First-principles data

PBEsol gives ordered Mo0.25W0.75 in Immm (+1% equibiaxial strain in (010)) a lowest optical phonon frequency at Γ (imaginary shown as negative) of 122.5 cm⁻¹.